- TiFe6Al6 [Immm]: DFT-r2SCAN average volume per atom 13.4 A^3/atom